At the r2SCAN+rVV10 level, vacancy-compensated Sc-doped HfO2 (monoclinic, P21/c) with 6.25% Sc on cation sites and 1.56% vacancies on O sites (epitaxially strained to the (001) plane of the polar phase at -3% biaxial strain, in its own lowest-energy orientation, single Hf30Sc2O63 SQS) shows a monoclinic angle of 97.7 degrees, a V per cation of 32.87 Å3 and an average in-plane normal stress, (σ1 + σ2)/2, tension positive of -14.7 GPa.
According to r2SCAN+rVV10, monoclinic (P21/c) HfO2 with In on 12.5% of the cation sites and Nb on 12.5% of the cation sites (stress-free, one quasi-random Hf24In4Nb4O64 cell) has a monoclinic angle of 99.0 degrees and a V per cation of 34.16 Å3.
According to r2SCAN+rVV10, vacancy-compensated Co-doped HfO2 (monoclinic, P21/c) with 6.25% Co on cation sites and 3.12% vacancies on O sites (relaxed lattice parameters and positions (zero stress), one Hf30Co2O62 SQS, no configurational averaging) has a monoclinic angle of 99.6 degrees, a V per cation of 34.17 Å3 and a total spin magnetic moment per cell, from a ferromagnetic starting configuration of 6 Bohr magnetons.
At the r2SCAN+rVV10 level, vacancy-compensated Ga-doped ZrO2 (monoclinic, P21/c) with 12.5% Ga on cation sites and 3.12% vacancies on O sites (relaxed lattice parameters and positions (zero stress), one Zr28Ga4O62 SQS, no configurational averaging) shows a monoclinic angle of 98.6 degrees and a V per cation of 34.22 Å3.
At the r2SCAN+rVV10 level, monoclinic (P21/c) ZrO2 with Y on 12.5% of the cation sites and Ta on 12.5% of the cation sites (stress-free, one quasi-random Zr24Y4Ta4O64 cell) shows a monoclinic angle of 98.9 degrees and a V per cation of 35.13 Å3.
At the r2SCAN+rVV10 level, P21/c monoclinic HfO2 with cation-site Sc (3.12%) and anion-site F (1.56%) (relaxed lattice parameters and positions (zero stress), one Hf31ScO63F SQS, no configurational averaging) shows a monoclinic angle of 99.3 degrees and a V per cation of 34.26 Å3.
At the r2SCAN+rVV10 level, monoclinic (P21/c) ZrO2 with Sr on 3.12% of the cation sites and compensating vacancies on 1.56% of the O sites (stress-free, one quasi-random Zr31SrO63 cell) shows a monoclinic angle of 99.0 degrees and a V per cation of 35.28 Å3.
According to r2SCAN+rVV10, monoclinic (P21/c) ZrO2 with Gd on 12.5% of the cation sites and compensating vacancies on 3.12% of the O sites (stress-free, one quasi-random Zr28Gd4O62 cell) has a monoclinic angle of 98.7 degrees and a V per cation of 35.87 Å3.
At the r2SCAN+rVV10 level, monoclinic (P21/c) Hf0.5Zr0.5O2 with Y on 12.5% of the cation sites and Nb on 12.5% of the cation sites (stress-free, one quasi-random Hf12Zr12Y4Nb4O64 cell) shows a monoclinic angle of 99.1 degrees and a V per cation of 34.90 Å3.
At the r2SCAN+rVV10 level, vacancy-compensated Y-doped HfO2 (monoclinic, P21/c) with 6.25% Y on cation sites and 1.56% vacancies on O sites (epitaxially strained to the (001) plane of the polar phase at -3% biaxial strain, in its own lowest-energy orientation, single Hf30Y2O63 SQS) shows a monoclinic angle of 97.6 degrees, a V per cation of 33.19 Å3 and an average in-plane normal stress, (σ1 + σ2)/2, tension positive of -14.5 GPa.
At the r2SCAN+rVV10 level, P21/c HfO2 (film constrained in plane to the (001) net of the polar phase, biaxially strained by -1%, in its own energetically favored orientation) shows a monoclinic angle of 98.4 degrees, a V per cation of 33.63 Å3 and an average in-plane normal stress, (σ1 + σ2)/2, tension positive of -5.3 GPa.
According to r2SCAN+rVV10, monoclinic (P21/c) HfO2 with Y on 6.25% of the cation sites and Ta on 6.25% of the cation sites (clamped to the polar phase's (001) plane at 0% biaxial strain, in its own lowest orientation, one quasi-random Hf28Y2Ta2O64 cell) has a monoclinic angle of 98.6 degrees, a V per cation of 34.19 Å3 and an average in-plane normal stress, (σ1 + σ2)/2, tension positive of -0.7 GPa.
According to r2SCAN+rVV10, vacancy-compensated Y-doped HfO2 (monoclinic, P21/c) with 12.5% Y on cation sites and 3.12% vacancies on O sites (relaxed lattice parameters and positions (zero stress), one Hf28Y4O62 SQS, no configurational averaging) has a monoclinic angle of 99.0 degrees and a V per cation of 34.96 Å3.
At the r2SCAN+rVV10 level, vacancy-compensated Mg-doped HfO2 (monoclinic, P21/c) with 3.12% Mg on cation sites and 1.56% vacancies on O sites (epitaxially strained to the (001) plane of the polar phase at -2% biaxial strain, in its own lowest-energy orientation, single Hf31MgO63 SQS) shows a monoclinic angle of 98.1 degrees, a V per cation of 33.21 Å3 and an average in-plane normal stress, (σ1 + σ2)/2, tension positive of -10.0 GPa.
According to r2SCAN+rVV10, monoclinic Hf0.75Zr0.25O2 (P21/c) with uncompensated O vacancies on 3.12% of O sites (relaxed lattice parameters and positions (zero stress), one Hf24Zr8O62 SQS, no configurational averaging) has a monoclinic angle of 99.0 degrees and a V per cation of 34.28 Å3.
At the r2SCAN+rVV10 level, vacancy-compensated Al-doped ZrO2 (monoclinic, P21/c) with 6.25% Al on cation sites and 1.56% vacancies on O sites (relaxed lattice parameters and positions (zero stress), one Zr30Al2O63 SQS, no configurational averaging) shows a monoclinic angle of 99.3 degrees and a V per cation of 34.83 Å3.
According to r2SCAN+rVV10, HfO2 with the monoclinic P21/c structure and dual cation substitution by Gd (12.5%) and Nb (12.5%) (relaxed lattice parameters and positions (zero stress), one Hf24Gd4Nb4O64 SQS, no configurational averaging) has a monoclinic angle of 99.0 degrees and a V per cation of 34.77 Å3.
At the r2SCAN+rVV10 level, vacancy-compensated Al-doped Hf0.5Zr0.5O2 (monoclinic, P21/c) with 18.8% Al on cation sites and 4.69% vacancies on O sites (relaxed lattice parameters and positions (zero stress), one Hf13Zr13Al6O61 SQS, no configurational averaging) shows a monoclinic angle of 97.6 degrees and a V per cation of 33.27 Å3.
According to r2SCAN+rVV10, HfO2 with the monoclinic P21/c structure and dual cation substitution by Sc (6.25%) and Ta (6.25%) (relaxed lattice parameters and positions (zero stress), one Hf28Sc2Ta2O64 SQS, no configurational averaging) has a monoclinic angle of 99.3 degrees and a V per cation of 34.03 Å3.
At the r2SCAN+rVV10 level, vacancy-compensated Nd-doped Hf0.5Zr0.5O2 (monoclinic, P21/c) with 18.8% Nd on cation sites and 4.69% vacancies on O sites (relaxed lattice parameters and positions (zero stress), one Hf13Zr13Nd6O61 SQS, no configurational averaging) (remark: a more distorted form of the stress-free monoclinic phase is lower) shows a monoclinic angle of 98.0 degrees and a V per cation of 36.30 Å3.
According to r2SCAN+rVV10, monoclinic (P21/c) HfO2 with Pb on 6.25% of the cation sites and compensating vacancies on 3.12% of the O sites (stress-free, one quasi-random Hf30Pb2O62 cell) has a monoclinic angle of 98.6 degrees and a V per cation of 34.58 Å3.
According to r2SCAN+rVV10, monoclinic (P21/c) Hf0.5Zr0.5O2 with Gd on 6.25% and Ge on 3.12% of cation sites and compensating vacancies on 1.56% of O sites (relaxed lattice parameters and positions (zero stress), one Zr15Hf14Gd2GeO63 SQS, no configurational averaging) has a monoclinic angle of 99.3 degrees and a V per cation of 35.10 Å3.
At the r2SCAN+rVV10 level, monoclinic (P21/c) Hf0.5Zr0.5O2 with Al on 6.25% of the cation sites, Ge on 3.12% of the cation sites and compensating vacancies on 1.56% of the O sites (stress-free, one quasi-random Zr15Hf14Al2GeO63 cell) shows a monoclinic angle of 98.8 degrees and a V per cation of 34.25 Å3.
According to r2SCAN+rVV10, vacancy-compensated Be-doped Hf0.5Zr0.5O2 (monoclinic, P21/c) with 3.12% Be on cation sites and 1.56% vacancies on O sites (relaxed lattice parameters and positions (zero stress), one Zr16Hf15BeO63 SQS, no configurational averaging) has a monoclinic angle of 99.1 degrees and a V per cation of 34.63 Å3.